Computed values

Formula; Case; Method; Remark; Result
amorphous HfO2 with 6.7 OH per nm²; full inhibitor layer of 1-hexyne (bound by BuCCH + OH* → C6H9* + H2O), 1.19 nm² cell, 5.0 molecules per nm²; HSE06-D3(BJ)//r2SCAN+rVV10; "r2SCAN+rVV10 missed its lab check on layers' densities and losses; one patch of a glass that a learned potential made; the full layer is unfavourable at 200 °C and 100 Pa"; "average ΔE of reaction per molecule 0.55 eV; ΔE_rxn for re-adsorbing the most weakly bound molecule 0.71 eV"
Si-terminated MnP-type RhSi(011) with P substituted for one Rh atom 0.5 Å below the surface; indexed with b < a < c, P off-site after relaxation; RPBE on rescaled rev-vdW-DF2 geometries; the same calculation in rev-vdW-DF2 missed its lab check on pure metals; formation energy of substitutional P at the Rh site relative to PH3(g) − 3/2 H2(g) and Rh(s) 1.73 eV